First-principles data

PET-OMat-S (machine-learned potential) gives Cu$_4$MnSe$_4$ (I$\bar{4}$2m, #121) a V/N of 19.8 Å^3/atom.
rVV10 gives Ga$_4$TeSe$_2$S (Pm, #6) a V/N of 26.6 Å^3/atom.